TmScRh2Te2 (No. 122) | r2SCAN+rVV10, harmonic | root-mean-square displacement of Te along one axis at 298 K by r2SCAN with dispersion forces: 0.068 Å
Ba2Ge (No. 225) | r2SCAN | bulk modulus: 22 GPa
TlBiO2 (No. 160) | HSE06 | calculated band gap: 0.48 eV
TiNb2Cu (P4/nmm), (111) surface | r2SCAN | surface energy: 2.13 J/m²